First-principles data

compound & symmetry & method & magnetic moment per atom [μB per atom] \\
\hline
rhombohedral MnNbO₆V & R3 & PBE+U & 0.18 \\
cubic Co₃Fe₄Pd & Im-3m & PBE & 2.09 \\